Calculated properties

| crystal | symmetry | case | method | remark | result |
|---|---|---|---|---|---|
| OH-terminated α-cristobalite SiO2(101) with 4.9 single Si-OH groups per nm² | - | band of the Si-O stretch of O bonded to Hf and Si (mixed with the Hf-O stretch of O bonded to Hf and Si; one mode per cell) at the reacting site before the step O-HfI3* + NH3 → O-HfI2(NH2)* + HI (earlier: HfI4 binds at O-H and loses I as HI), 1.6 nm² surface cell | rev-vdW-DF2 | such values missed their lab check in r2SCAN+rVV10 | harmonic normal-mode frequency 988 cm-1 |
| bare Rh(111) | - | loss peak (mostly the umbrella of CH3 bonded to N) in the infrared difference spectrum (after less before, reacting groups only, field normal to the surface, 20 cm-1 line width) of the step NMe2* + H* → HNMe2 (earlier: HNMe2 dissociates at a bond to H), 1.0 nm² cell | r²SCAN+rVV10 | such values missed their lab check in r2SCAN+rVV10; the product may have lower forms | harmonic normal-mode frequency 1437 cm-1 |
| AlN(10-10) with 1 ML NH2 atop surface Al and 1 ML H atop surface N (one per site) | - | band of the torsion of NH2 bonded to Al (mixed with the wag of NH2 bonded to Al; rock of NH2 bonded to Al; one mode per cell) at the reacting site before the step N-H* + HfCl4 → N-HfCl3* + HCl, 0.9 nm² surface cell | HSE06-D3(BJ) | less sure, as it couples to atoms that were held | harmonic normal-mode frequency 628 cm-1 |
| β-Si3N4(0001) with 6.0 NH2/nm² and 6.0 NH/nm² | - | band of the scissor of NH2 bonded to Hf and Si (one mode per cell) at the reacting site after the step N-Hf(NH2)(NEtMe)2* + NH3 → N-Hf(NH2)2(NEtMe)* + HNEtMe (earlier: Hf(NEtMe)4 binds at N-H and loses NEtMe as HNEtMe, then NH3 replaces the grafted group's NEtMe with NH2, releasing HNEtMe), 1.5 nm² surface cell | DFT (PBEsol) | such values missed their lab check in r2SCAN+rVV10; the product may have lower forms | harmonic normal-mode frequency 1510 cm-1 |
| rutile tin dioxide | - | gallium–nitrogen complex (Ga_Sn–N_O), charge +4, C1 symmetry, local vibrational mode: the 2nd highest of 4 found about its light atoms, an asymmetric O-N-O stretch | HSE06 at r²SCAN's lattice | its lab check passed, but had no case like this | mode frequency (harmonic) 1278 cm-1 |
| Ir(111), with a quarter layer of O in fcc hollows (2×2) | - | gain peak (mostly the Ir-H stretch of IrH bonded to 9 Ir) in the infrared difference spectrum (after less before, reacting groups only, field normal to the surface, 20 cm-1 line width) of the step Pt(MeCp)Me3 → C9H15Pt* + H* (Pt(MeCp)Me3 dissociates at a C-H bond of the ring's methyl), 1.0 nm² surface cell | r²SCAN+rVV10 | such values missed their lab check in r2SCAN+rVV10; the product may have lower forms | harmonic normal-mode frequency 2188 cm-1 |
| ferroelectric orthorhombic hafnium oxide | - | carbon–carbon complex (C_O–C_O), charge +2, at a 4-fold site of O, C1 symmetry, local vibrational mode: the only one, mainly a stretch of C-C | PBEsol at r²SCAN's lattice | its lab check passed, but had no case like this | mode frequency (harmonic) 1797 cm-1 |
| clean (0001) surface of ruthenium | - | band of the symmetric stretch of H bonded to Ru and Si (mixed with the antisymmetric stretch of H bonded to Ru and Si; 2 modes per cell) at the reacting site before the step Cl* + SiH3* → SiH3Cl (earlier: SiH3Cl dissociates at its bond to Cl), 1.0 nm² surface cell | r²SCAN+rVV10 | such values missed their lab check in r2SCAN+rVV10 | harmonic freq. (intensity-weighted avg.) 1778 cm-1; harmonic vibrational frequency upon H-to-D isotopic substitution 1263 cm-1 |
| 4H-silicon carbide | - | sulfur–silicon complex (S_C–Si_C), 4H polytype, charge 0, C1 symmetry, local vibrational mode: the 2nd highest of 3, in a phonon gap | HSE06 at r²SCAN's lattice | its lab check passed, but had no case like this | mode frequency (harmonic) 675 cm-1 |
| Si(110) with adsorbed H covering the rest of the surface | - | gain peak (mostly the Si-H stretch of SiH3 bonded to Si; the higher in wavenumber of 2 such) in the infrared difference spectrum (after less before, reacting groups only, field normal to the surface, 20 cm-1 line width) of the step SiH3CH3(g) → SiH3* + CH3* (at two bonded surface atoms (bare Si and bare Si)), 1.3 nm² surface cell | r²SCAN+rVV10 | the product may have lower forms | harmonic normal-mode frequency 2240 cm-1 |
| wurtzite GaN | P63mc | Be on Ga's site next to S on N's site, charge 0, Cs symmetry, local vibrational mode: the highest of 5, in a phonon gap | HSE06 at r²SCAN's lattice | its lab check passed, but had no case like this | mode frequency (harmonic) 470 cm-1 |
| alpha-alumina | - | carbon–silicon complex (C_Al–Si_Al), charge +1, C3 symmetry, local vibrational mode: the only one, 2-fold degenerate | PBEsol at r²SCAN's lattice | its lab check passed, but had no case like this | mode frequency (harmonic) 1112 cm-1 |
| CuAu-type In0.5Ga0.5As | - | silicon replacing gallium (Si_Ga), In and Ga in alternate (001) planes (the real alloy is mostly random), charge +1, D2d symmetry, local vibrational mode: the 2nd highest of 2 | RPBE at r²SCAN's lattice | - | harmonic mode frequency ω (64-site supercell, Brillouin zone sampled at one point) 356 cm-1 |
| 2H-WSe2 | P63/mmc | Mo on W's site next to P on Se's site, 2H polytype, at the measured lattice, charge -1, Cs symmetry, local vibrational mode: the 2nd highest of 4 | HSE06 hybrid DFT | - | mode frequency (harmonic) 348 cm-1 |
| amorphous InGaZnO4 surface model (OH coverage = 6.9 nm⁻²) | - | band of the bend of OH bonded to Ga (mixed with the bend of OH bonded to two Zn; one mode per cell) at the reacting site after the step O-H* + O-ZnEt* → (O)2Zn* + C2H6 (earlier: ZnEt2 binds at O-H and loses Et as C2H6), 1.2 nm² surface cell | r²SCAN+rVV10 | such values missed their lab check in r2SCAN+rVV10; one small patch, and a learned potential made the glass; the product may have lower forms | harmonic normal-mode frequency 825 cm-1 |
| bare Co(0001) | - | band of the symmetric Mo-F stretch of F bonded to Co and Mo (one mode per cell) at the reacting site after the step MoF6 → MoF5* + F*, 0.8 nm² cell | r²SCAN+rVV10 | such values missed their lab check in r2SCAN+rVV10; the product may have lower forms | harmonic normal-mode frequency 533 cm-1 |
| hydrogen-terminated germanium (100)-(2×1) with one hydrogen atom at each end of every dimer | - | band of the antisymmetric Hf-N stretch of N bonded to two C and Hf (mixed with the rock of CH3 bonded to N; symmetric N-C stretch of CH3 bonded to N; 2 modes per cell) at the reacting site after the step Ge-H* + Hf(NMe2)4 → Ge-Hf(NMe2)3* + HNMe2, 1.3 nm² surface cell | rev-vdW-DF2 | the product may have lower forms | harmonic freq. (intensity-weighted avg.) 532 cm-1 |
| hydroxylated hexagonal La2O3(0001) at a coverage of 10.0 OH per nm² | - | band of the bend of OH bonded to three La (the 3rd highest in wavenumber of 4 such; 3 modes per cell) at the reacting site after the step O-H* + O-HfCl3* → (O)2HfCl2* + HCl (earlier: HfCl4 binds at O-H and loses Cl as HCl), 1.2 nm² surface cell | r²SCAN+rVV10 | such values missed their lab check in r2SCAN+rVV10; one of several forms of this termination; the product may have lower forms; less sure, as it couples to atoms that were held | harmonic freq. (intensity-weighted avg.) 509 cm-1; harmonic vibrational frequency upon H-to-D isotopic substitution 377 cm-1 |
| monoclinic zirconia | P2_1/c, #14 | carbon–yttrium complex (C_O–Y_Zr), charge +3, at a 3-fold site of O, C1 symmetry, local vibrational mode: the 2nd highest of 3, mainly a stretch of O-C | RPBE at r²SCAN's lattice | its lab check passed, but had no case like this | mode frequency (harmonic) 1147 cm-1 |
| HfSiO4 (hafnium silicate) | I4_1/amd, #141 | fluorine–vacancy complex (F_O–V_Hf), charge -1, C1 symmetry, local vibrational mode: the 3rd highest of 3 found about its light atoms, in a phonon gap | HSE06 at r²SCAN's lattice | its lab check passed, but had no case like this; may lie within the host's longitudinal optical band | mode frequency (harmonic) 732 cm-1 |
| cubic indium phosphide | F-43m, #216 | cadmium–phosphorus complex (Cd_In–P_In), charge +1, Cs symmetry, local vibrational mode: the 3rd highest of 9 found about its light atoms | HSE06 at r²SCAN's lattice | further local modes may be missing | harmonic mode frequency ω (64-site supercell, Brillouin zone sampled at one point) 391 cm-1 |